Simulation summary

Within HSE12s, Bi at the Sb position in hexagonal lanthanum cobalt antimonide (La3Co3Sb) [P63/m, #176] (1 in 4) (remark: doubtful: the cell isn't fully relaxed) is found to have a mean density of states in a window of roughly ±0.4 eV centred on EF of 0.655 states/eV per atom, a spin polarisation of the electronic states near the Fermi level of 8.28 %, a cell spin magnetic moment of 18.18 μ_B and a highest spin magnetic moment among all atomic sites of 2.422 μ_B.
Within DFT (PBEsol), a neutral vacant Al site (site 1 of 3) in tetragonal ordered BaAl2Si1.5Ge0.5 [P-4m2, #115] (30-atom cell) is found to have a mean density of states in a window of roughly ±0.4 eV centred on EF of 0.297 states/eV per atom.
Within MS0, a neutral vacant Ca site in rhombohedral calcium palladium silicide (Ca2Pd3Si) [R-3m, #166] (24-atom cell) is found to have a mean density of states in a window of roughly ±0.4 eV centred on EF of 0.326 states/eV per atom.
Hg at the Au position in hexagonal calcium gold copper phosphide (Ca2AuCuP2) [P-6m2, #187] (1 in 4) was studied in HSE06 hybrid DFT, where its mean density of states in a window of roughly ±0.4 eV centred on EF equals 0.247 states/eV per atom.
Within DFT-LDA, rhombohedral hafnium gallium carbide (Hf2GaC) [R-3m, #166] is found to have a mean density of states in a window of roughly ±0.4 eV centred on EF of 0.329 states/eV per atom.
Within DFT (PBEsol), rhombohedral intermetallic Sc4AgZn2In [R-3m, #166] is found to have a mean density of states in a window of roughly ±0.4 eV centred on EF of 0.881 states/eV per atom.
trigonal hafnium tungsten niobium carbide (HfWNbC3) [P3m1, #156] was studied in r2SCAN meta-GGA, where its mean density of states in a window of roughly ±0.4 eV centred on EF equals 0.330 states/eV per atom.
monoclinic C2N5Zr7 [C2/m, #12] was studied in DFT (PBEsol), where its mean density of states in a window of roughly ±0.4 eV centred on EF equals 0.278 states/eV per atom.
Neutral He at an interstitial site in tetragonal strontium magnesium iridium germanide (Sr2MgIr4Ge3) [P-4m2, #115] (30-atom cell) was studied in r2SCAN meta-GGA, where its mean density of states in a window of roughly ±0.4 eV centred on EF equals 0.346 states/eV per atom.
Within r2SCAN meta-GGA, Ga at the Al position in monoclinic intermetallic Ag2Zn3Al2 [C2/m, #12] (1 in 8) is found to have a mean density of states in a window of roughly ±0.4 eV centred on EF of 0.295 states/eV per atom.
Within HSE06 hybrid DFT, neutral Ge on the Zn site (8-fold site) in tetragonal ordered Ru2ZnSn0.5Ge0.5 [P4/mmm, #123] (32-atom cell) is found to have a mean density of states in a window of roughly ±0.4 eV centred on EF of 0.572 states/eV per atom.
A neutral vacant N site in monoclinic GeLaNNi2 [C2/c, #15] (30-atom cell) was studied in DFT (PBEsol), where its mean density of states in a window of roughly ±0.4 eV centred on EF equals 0.616 states/eV per atom.
Ir4Co5 [I4/mmm] was studied in DFT (PBEsol), where its mean density of states in a window of roughly ±0.4 eV centred on EF equals 1.392 states/eV per atom, its spin polarisation of the electronic states near the Fermi level equals -7.02 % and its highest spin magnetic moment among all atomic sites equals 1.169 μ_B.
Within DFT-LDA, a neutral vacant S site (site 1 of 3) in a sheet of niobium rhodium sulfide (Nb2RhS6) (45-atom cell) is found to have a mean density of states in a window of roughly ±0.4 eV centred on EF of 0.359 states/eV per atom.
orthorhombic intermetallic Hf3TiMn3Ir [Pmmm, #47] was studied in r2SCAN meta-GGA (remark: doubtful), where its mean density of states in a window of roughly ±0.4 eV centred on EF equals 0.703 states/eV per atom, its spin polarisation of the electronic states near the Fermi level equals -65.38 %, its highest spin magnetic moment among all atomic sites equals 1.419 μ_B and its energy of mixing ΔE_mix (reference states: Hf4Mn3Ir and Ti4Mn3Ir, both in space group Pmmm) equals 23.07 meV/atom.
Au substituting for Sn in SnZnCrSe4 [Imma] (1 in 4) was studied in r2SCAN meta-GGA, where its mean density of states in a window of roughly ±0.4 eV centred on EF equals 0.307 states/eV per atom, its spin polarisation of the electronic states near the Fermi level equals 23.57 %, its cell spin magnetic moment equals 11.16 μ_B and its highest spin magnetic moment among all atomic sites equals 3.052 μ_B.
Neutral Ir on the Rh site in orthorhombic intermetallic IrRh [Pmmn, #59] (32-atom cell) was studied in r2SCAN+SOC, where its mean density of states in a window of roughly ±0.4 eV centred on EF equals 1.048 states/eV per atom.
Within vdW-DF-cx, Al at the Ge position in orthorhombic yttrium platinum germanide (YPt2Ge) [Pnma, #62] (1 in 8) is found to have a mean density of states in a window of roughly ±0.4 eV centred on EF of 0.356 states/eV per atom.
Within DFT-LDA, Ge at the Al position in tetragonal Al2CNSc6 [I4/mmm, #139] (1 in 6) is found to have a mean density of states in a window of roughly ±0.4 eV centred on EF of 0.387 states/eV per atom.
Ni at the Rh position (site 1 of 2) in cubic intermetallic Ti6Rh7Al16 [Fm-3m, #225] (1 in 7) was studied in vdW-DF-cx, where its mean density of states in a window of roughly ±0.4 eV centred on EF equals 0.510 states/eV per atom.
Within DFT (PBEsol), orthorhombic intermetallic Cu14ZnSn [Amm2, #38] is found to have a mean density of states in a window of roughly ±0.4 eV centred on EF of 0.308 states/eV per atom.
ZrTa4Nb3N8 [P3m1] was studied in r2SCAN meta-GGA (remark: doubtful), where its mean density of states in a window of roughly ±0.4 eV centred on EF equals 0.229 states/eV per atom.
Within DFT (PBEsol), trigonal intermetallic Ru2Rh [P3m1, #156] is found to have a mean density of states in a window of roughly ±0.4 eV centred on EF of 0.954 states/eV per atom.
A neutral vacant Mg site in tetragonal intermetallic MgAuCu2 [P4/mmm, #123] (32-atom cell) was studied in HISS, where its mean density of states in a window of roughly ±0.4 eV centred on EF equals 0.238 states/eV per atom.